1. Mg2SiGeN4 (Pc): DFT (LDA) (remark: doubtful: it includes the strain energy of another functional's geometry) enthalpy of mixing ΔH_mix from the Pna21 end members MgGeN2 and MgSiN2 2.441 meV/atom
2. W4Mo (Fmmm), (010) surface, 6.7 Å film: DFT (r2SCAN) electronic DOS in a window of about ±0.2 eV centered on the Fermi energy 0.850 states/eV per atom